Calculated properties

H-modified Cu(111) (18.2 H nm⁻² added to the bare surface), recoil ejection of CuH from the surface, CuH with its shared ligands kicked outward normal to the surface, its Cu bonded to 9 surface Cu and 2 surface H atoms, its H atoms making 2 bonds to surface Cu, Cu 0.85 Å under the uppermost atom, 0.66 nm², 0 K | r2SCAN molecular dynamics (remark: this method missed its lab check on differences between elements' cohesive energies; it probably has to squeeze past another atom) | threshold recoil energy (at which the Cu leaves as Cu): 5.61 eV
Si(110) with an on-top H monolayer (one per top Si) plus an additional 3.2 HCl per nm², recoil ejection of H from the surface, hydrogen at a depth of 0.97 Å from the slab's highest atom, attached through 1 H–Si bond, recoiling perpendicularly outward, 0 K, 1.25 nm² cell | r2SCAN molecular dynamics (remark: this method missed its lab check on differences between elements' cohesive energies) | threshold recoil energy: 4.06 eV | ratio of the threshold recoil energy to the frozen-atom removal energy: 1.09